First-principles data

Formula, Symmetry, Theory, Result
trigonal HfTaN2, #164, r²SCAN, heat of formation -1.22 eV/atom
AgCuAl, P3m1, GGA-PBEsol, Debye temperature derived from elastic moduli 313.2 K